Computed values

## diamond cubic Si, Tc_Si, N↑ − N↓ equivalent to 1 μB at q = 0 and 0 μB at q = -1
HISS + one-dimensional multiphonon theory with HSE06 coupling results
remark: other routes probably dominate; depends on where the coupling is taken; such values missed their lab check badly, and real capture can be far faster
direct multiphonon capture cross-section at 300 K (electron capture at charge 0): 4.7e-23 cm²

## wurtzite GaN in P63mc, hexagonal, N_i–As_N pair, spin state with total moment 0 μB for defect charge +1 and 1 μB for defect charge 0, metastable form of the defect at charge +1
DD-r²SCAN + one-dimensional multiphonon theory with HSE06 coupling results
remark: the pair isn't bound at some charges; other routes probably dominate; such values missed their lab check badly, and real capture can be far faster
direct multiphonon capture cross-section at 300 K (hole capture at charge 0): 1.8e-21 cm²

## tetragonal rutile SnO2, In_Sn, N↑ − N↓ equivalent to 2 μB at q = +1 and 1 μB at q = 0
DD-r²SCAN + one-dimensional multiphonon theory with HSE06 coupling results
remark: from an extrapolated curve; other routes probably dominate; such values missed their lab check badly, and real capture can be far faster
direct multiphonon capture cross-section at 300 K (electron capture at charge +1): 1.4e-24 cm²

## MgO in Fm-3m, Co on Mg's site, net spin 3 μB at charge 0 and 2 μB at charge -1
DD-r²SCAN + one-dimensional multiphonon theory with HSE06 coupling results
remark: other routes probably dominate; such values missed their lab check badly, and real capture can be far faster
direct multiphonon capture cross-section at 300 K (electron capture at charge 0): 1.1e-20 cm²

## InGaZnO4 in P2/m, monoclinic, v_In–Ga_Zn pair, ordered cation arrangement, at the In site with 6 O nearest neighbours, mean distance 2.19 Å, net magnetization 2 μB in charge state 0 and 1 μB in charge state -1
HSE06 + one-dimensional multiphonon theory results
remark: one charge is never the lowest (negative U); the same atoms are lower as another defect; the carrier changes its orbital on the way; from an extrapolated curve; other routes probably dominate; such values missed their lab check badly, and real capture can be far faster
direct multiphonon capture cross-section at 300 K (hole capture at charge -1): 5.5e-16 cm²
direct multiphonon capture cross-section at 150 K (hole capture at charge -1): 8.4e-16 cm²
direct multiphonon capture cross-section at 450 K (hole capture at charge -1): 4.2e-16 cm²
direct multiphonon capture coefficient at 300 K (hole capture at charge -1): 4.5e-09 cm³/s
activation energy of the capture cross-section near 300 K (hole capture at charge -1): -0.02 eV

## diamond-cubic Ge, P_Ge–P_Ge pair, N↑ − N↓ equivalent to 0 μB at q = +2 and 1 μB at q = +1
HSE06 + one-dimensional multiphonon theory results
remark: the pair isn't bound at some charges; from an extrapolated curve; such values missed their lab check badly, and real capture can be far faster
direct multiphonon capture cross-section at 300 K (electron capture at charge +2): 3.2e-14 cm²
direct multiphonon capture cross-section at 150 K (electron capture at charge +2): 1.6e-14 cm²
direct multiphonon capture cross-section at 450 K (electron capture at charge +2): 4.6e-14 cm²
direct multiphonon capture coefficient at 300 K (electron capture at charge +2): 8.1e-07 cm³/s
activation energy of the capture cross-section near 300 K (electron capture at charge +2): 0.03 eV

## ordered Hf0.5Zr0.5O2 in Pc, monoclinic, H_i–Mg_Hf pair, spin state with total moment 1 μB for defect charge 0 and 0 μB for defect charge -1, metastable form of the defect at charge -1
HSE06 + one-dimensional multiphonon theory results
remark: one charge is never the lowest (negative U); the host also self-traps holes; from an extrapolated curve; near or past the s-wave limit, so it only shows fast capture; such values missed their lab check badly, and real capture can be far faster
direct multiphonon capture cross-section at 300 K (hole capture at charge -1): 2.7e-13 cm²
direct multiphonon capture cross-section at 150 K (hole capture at charge -1): 5.6e-13 cm²
direct multiphonon capture cross-section at 450 K (hole capture at charge -1): 1.7e-13 cm²
direct multiphonon capture coefficient at 300 K (hole capture at charge -1): 2e-06 cm³/s
activation energy of the capture cross-section near 300 K (hole capture at charge -1): -0.03 eV

## corundum (Al2O3), v_O–N_O pair, spin state with total moment 1 μB for defect charge +2 and 0 μB for defect charge +1, metastable form of the defect at charge +2
HISS + one-dimensional multiphonon theory with HSE06 coupling results
remark: such values missed their lab check badly, and real capture can be far faster
direct multiphonon capture cross-section at 300 K (hole capture at charge +1): 2.5e-18 cm²

## 4H-SiC, H_i–Ge_Si pair, quasi-cubic Si site, spin moment 1 μB in charge state 0 and 0 μB in charge state -1
DD-r²SCAN + one-dimensional multiphonon theory with HSE06 coupling results
remark: one charge is never the lowest (negative U); the pair isn't bound at some charges; from an extrapolated curve; other routes probably dominate; such values missed their lab check badly, and real capture can be far faster
direct multiphonon capture cross-section at 300 K (hole capture at charge -1): 4.4e-18 cm²

## monoclinic HfO2 in P21/c, Al on Hf's site next to a vacancy of O, on the O site with 3 Hf neighbours at a mean 2.08 Å, net spin 0 μB at charge +1 and 1 μB at charge 0
HISS + one-dimensional multiphonon theory with HSE06 coupling results
remark: near or past the s-wave limit, so it only shows fast capture; such values missed their lab check badly, and real capture can be far faster
direct multiphonon capture cross-section at 300 K (electron capture at charge +1): 2e-14 cm²

## cubic GaSb, Ti_Ga, N↑ − N↓ equivalent to 1 μB at q = 0 and 2 μB at q = -1
DD-r²SCAN + one-dimensional multiphonon theory with HSE06 coupling results
remark: other routes probably dominate; such values missed their lab check badly, and real capture can be far faster
direct multiphonon capture cross-section at 300 K (electron capture at charge 0): 7e-19 cm²

## bixbyite In2O3 in Ia-3, vacancy of In next to a vacancy of O, on the In site with 6 O neighbours at a mean 2.19 Å, net spin 2 μB at charge +3 and 1 μB at charge +2
HISS + one-dimensional multiphonon theory with HSE06 coupling results
remark: the same atoms are lower as another defect; other routes probably dominate; such values missed their lab check badly, and real capture can be far faster
direct multiphonon capture cross-section at 300 K (electron capture at charge +3): 1.9e-19 cm²